Calculated properties

DFT (PBEsol) run on intermetallic TiVMn3Sn in P3m1 finished: crystal density = 8.10 g/cm³, energy above the convex hull of competing phases = 93 meV/atom, D(E_F) = 0.43 per eV per atom
r2SCAN+U run on Fe4Mg3MnMo4O16 in Cm finished: modulus of elasticity in shear = 65 GPa, E = 174 GPa
DFT (r2SCAN) run on VMo3N4 (vanadium molybdenum nitride) in P-6m2 finished: bulk modulus = 366 GPa
DFT (r2SCAN) run on Y3MoN5 (yttrium molybdenum nitride) in P4/nmm finished: formation energy per atom = -1.45 eV atom⁻¹
DFT (r2SCAN) run on MgAl3O (magnesium aluminum oxide) in P4/nmm finished: computed band gap E_g = 0.00 eV
DFT (r2SCAN) run on Y2Mg4C3Se in P21/m finished: formation energy per atom = -0.47 eV atom⁻¹
DFT (r2SCAN) run on CdBe2O3 (cadmium beryllium oxide) in Imm2 finished: crystal density = 5.45 g/cm³, energy above the convex hull of competing phases = 132 meV/atom, cohesive energy per atom = 5.14 eV atom⁻¹
DFT (r2SCAN) run on intermetallic Mn9Ga4Al3 in P4/mmm finished: formation energy per atom = -0.24 eV atom⁻¹
r2SCAN+rVV10 run on NaAlO2 in I-42d, (100) surface finished: specific surface energy = 1.76 J/m2
r2SCAN+rVV10 run on Ni3Te4 (nickel telluride) in C2/m finished: cell volume per atom = 20.0 Å³ per atom
DFT (r2SCAN) run on BaInNaO6Te in P-6c2 finished: bulk modulus = 105 GPa
DFT (r2SCAN) run on Al2Fe2Mn2MoTa in R-3m finished: largest local moment = 2.75 μB, magnetic polarization J = 0.00 T, abs(P(E_F)) = 0.00 %, E(lowest non-FM order) − E(FM) = -57.8 meV per magnetic atom
DFT (r2SCAN) run on YMo4N5 (yttrium molybdenum nitride) in Pbcm finished: formation energy per atom = -0.65 eV atom⁻¹
r2SCAN+rVV10 run on NdScTe3 in Cmcm, no spin finished: formation energy per atom = -1.60 eV atom⁻¹
r2SCAN+rVV10 run on KO3Sb in R-3 finished: net magnetic moment μ = 0.00 μ_B/atom
r2SCAN+D4 run on YPtBi in F-43m finished: modulus of elasticity in shear = 48 GPa, E = 123 GPa